Calculated properties

According to DFT-PBEsol, tetragonal PbSnAs2 (I-42d, No. 122) has a frequency of the lowest Γ-point optical mode (negative values denote imaginary frequencies) of 30.77 cm-1.